α-cristobalite SiO2(101) with 4.9 single silanols per nm², reaction O-Hf(NEt2)3* + H → O-Hf(NEt2)2* + HNEt2 (ligand's removal by a hydrogen atom; following O-H* + Hf(NEt2)4 → O-Hf(NEt2)3* + HNEt2; the grafted Hf is bonded to one O and one OH of the surface), 1.63 nm² cell by transition-state theory on HSE06-D3(BJ)//r2SCAN+rVV10 (remark: not checked against measurements; a lower path may exist) → log10 of the number of barrier crossings per second per free site from the gas at 1 Torr, 100 °C -0.8, log10 of the number of barrier crossings per second per free site from the gas at 1 Torr, 200 °C 0.5, log10 of the number of barrier crossings per second per free site from the gas at 1 Torr, 300 °C 1.3, log10 of the number of barrier crossings per second per free site from the gas at 1 Torr, 400 °C 1.9